DFT results

Formula; Symmetry; System; Method; E_form [eV]
ScPtZn; P31m, trigonal; neutral Zn vacancy (VZn), 27-atom supercell, referenced to the pure elements; r2SCAN; 1.5